Calculated properties

| formula | symmetry | method | remark | result |
|---|---|---|---|---|
| Ni₂WTi₃ | #123 | r2SCAN | - | real dielectric function ε1(633 nm) 0.41; imaginary part of the relative permittivity at 633 nm 25 |
| Ba2GaSbN | P21/m | HSE06 | - | calculated band gap with SOC 0.00 eV |
| PdYLa | #14 | r2SCAN | - | shear modulus G 15.3 GPa; Young's modulus 41.6 GPa; negative ratio of transverse to axial strain 0.36; density ρ 6.48 g/cm³; hydrostatic bulk modulus 49.4 GPa; universal elastic anisotropy index 0.15 |
| Ba2AlTaO6 | Fm-3m | GW (G0W0 from r2SCAN) | - | calculated energy band gap 5.72 eV |
| SnCa₂Ba | #63 | r2SCAN | metallic, and in good metals electrons carry most of the heat | ratio of bulk modulus to shear modulus 1.73; longitudinal acoustic velocity 3.36 km/s; transverse wave speed cT 1.92 km/s; mean acoustic wave velocity 2.13 km/s; Debye temp. 186 K; glass limit of κ_lat 0.34 W m⁻¹ K⁻¹ |
| KLi3Fe(C2O4)3 | C2/c | r2SCAN+U | - | zz component of the K electric-field-gradient tensor in its principal axis system 1.07 ×10²¹ V/m²; (Vxx − Vyy)/Vzz at the K site 0.07; magnitude of CQ(K) 1.56 MHz; highest-frequency K NQR line 0.779 MHz; zz component of the Fe electric-field-gradient tensor in its principal axis system 18.0 ×10²¹ V/m²; (Vxx − Vyy)/Vzz at the Fe site 0.62 |
| AlPdMg₂Ba | #123 | r2SCAN | - | DOS at EF 0.26 per eV per atom |
| Ti2Ni2PdPtAl2 | P-4m2 | r2SCAN | - | absorption cross section per unit volume of a small sphere in water from 400 to 700 nm 12 μm²/μm³; absorption cross section per unit volume of a small sphere in water from 700 to 1350 nm 7.5 μm²/μm³ |
| Zn2Ga5 | C2/c | r2SCAN | - | absorption cross section per unit volume of a small sphere in water from 400 to 700 nm 4.6 μm²/μm³; absorption cross section per unit volume of a small sphere in water from 700 to 1350 nm 1.3 μm²/μm³ |
| InY₂SbO₇ | #74 | r2SCAN | - | magnitude of CQ(Sb) 151 MHz; highest-frequency Sb NQR line 44.1 MHz |
| C₁₀H₆ClNO₂ | #14 | r2SCAN+rVV10 | - | mean atoms-in-molecules (AIM) basin volume for C 9.8 Å³; mean atoms-in-molecules (AIM) basin volume for H 6.0 Å³; mean atoms-in-molecules (AIM) basin volume for O 16.0 Å³; mean atoms-in-molecules (AIM) basin volume for N 14.2 Å³; mean atoms-in-molecules (AIM) basin volume for Cl 30.6 Å³ |
| RhHf₃ | #123 | r2SCAN | - | L* value 80; CIELAB a* (+ red, − green) -3; yellowness (b*) 6; C*ab 7 |
| InNa₃Cl₆ | #163 | r2SCAN+rVV10 | - | conduction-band effective mass 0.82 m_e |
| Y₄Te₃ | #220 | HSE06 | - | calculated band gap with SOC 0.00 eV |
| OsNaKCl₆ | #149 | HSE06 | - | calculated energy band gap 1.63 eV |
| Ce₂Ba₂O₅ | #12 | r2SCAN+U | - | mean atoms-in-molecules (AIM) charge on Ba 1.50 e; mean atoms-in-molecules (AIM) charge on Ce 2.05 e; mean atoms-in-molecules (AIM) charge on O -1.42 e |